Calculated properties

With r²SCAN, we obtain for Hf2Ni2OsIr3 [Cmmm] a magnetic moment of 0.00 μB per atom.